Simulation summary

We ran WC on SrYScTe₄ [No. 10] (remark: doubtful: it includes the strain energy of another functional's geometry) and found that its energy of mixing from SrY2Te4 and SrSc2Te4 in the P2/m structure is 6.666 meV/atom.